Computed values

triclinic As2 Be2 Ge1 P2 Si1 in P1, no. 1 by OFR2 -> formation enthalpy -0.29 eV/atom
triclinic P2 Se1 Te1 Y2 in P-1, no. 2 by BLYP (remark: doubtful: it includes the strain energy of another functional's geometry) -> formation enthalpy -1.18 eV/atom